Computed values

optB88-vdW on rev-vdW-DF2 geometries run on bare AlN(10-10), ordered monolayer of C6H6O (R-OH → RO* + H*, R = phenyl, H* on a surface anion) (remark: this kind of calculation missed its lab check) finished: surface density that minimises the energy per adsorbed molecule (2.59, 3.24 and 4.32 compared) = 3.24 molecules/nm²
transition-state theory on PBEsol with r2SCAN+rVV10's prefactor run on Mg adatom on Ir(111) (remark: the same calculation in r2SCAN+rVV10 missed its lab check on barriers; only a scale, as the barrier is under 3 kT) finished: k_hop per path along the easiest direction (T = 250 °C) = 2.3e+11 s⁻¹, k_hop per path along the easiest direction (T = 400 °C) = 4.1e+11 s⁻¹